RbLuS2 (R-3m)
functional: r2SCAN meta-GGA
E_form: -2.10 eV/atom

rhombohedral AgF6Ir (R-3, rhombohedral)
functional: r²SCAN+rVV10
net magnetic moment μ: 0.25 μ_B/atom

orthorhombic Ni2SnZr6 (Immm, orthorhombic)
functional: r2SCAN meta-GGA
atomic volume: 20.3 A^3/atom

KAg2TaSe4 (Ama2)
functional: r²SCAN+rVV10
ρ: 5.35 g/cm³
E_hull (compound itself excluded from the hull): 17 meV/atom
cohesive energy: 4.03 eV/atom

monoclinic AgF8Mo (P21, monoclinic)
functional: r²SCAN+U
maximum local magnetic moment: 0.41 μ_B
magnetization: 0.00 T
E(lowest non-FM order) − E(FM): -55 meV per magnetic atom

orthorhombic BiNaO6Ti2 (Cmc21, orthorhombic)
functional: r²SCAN+rVV10
E_form: -2.69 eV/atom

LaOsC (P42/mmc)
functional: DFT (PBE)
E_form: -0.03 eV/atom

triclinic InRbSe6Sn2 (P1, triclinic)
functional: r2SCAN meta-GGA
E_form: -0.71 eV/atom

cubic GeMgNi (F-43m, cubic)
functional: r2SCAN meta-GGA
E_form: -0.22 eV/atom

CsScSb2 (P-6m2)
functional: r2SCAN meta-GGA
ρ: 4.57 g/cm³
cohesive energy: 3.18 eV/atom

monoclinic HKO4S (P21, monoclinic), start: r²SCAN
functional: G₀W₀@r²SCAN
minimum over k of E_c(k) − E_v(k) in r2SCAN-based G0W0: 9.62 eV
offset of the smallest direct gap above the band gap in G0W0 starting from r2SCAN: 0.00 eV

1T-PtS2
functional: HSE06 hybrid DFT
calculated direct band gap: 1.62 eV

U3Sb2As3 (P21/m)
functional: the Hubbard-I limit (on PBEsol, with multiplets scaled as the lanthanides' are)
valence of the f ion in the Hubbard-I limit: 4
Hubbard-I excitation energy for fⁿ → fⁿ⁺¹ + valence-band hole: 0.1 eV

tetragonal BaCd4Pt2 (P42/mnm, tetragonal)
functional: DFT (PBE)
net magnetic moment μ: 0.00 μ_B/atom

rhombohedral As2Mn6Se3 (R3m, rhombohedral)
functional: r²SCAN+rVV10
E_form: -0.66 eV/atom

tetragonal Br7Li11O2 (I4/mmm, tetragonal)
functional: DFT (PBE)
calculated direct band gap: 4.70 eV